Task: estimate the DD-r2SCAN result for substitutional Ta on the Hf site in HfO2 (hafnium oxide) (Pca21) (overall spin moment 0 μB when the defect charge is +1, 1 μB when it is 0).
Answer: ΔQ (+1/0) 1.60 amu^½ Å and largest atomic displacement between the +1 and 0 charge states 0.12 angstrom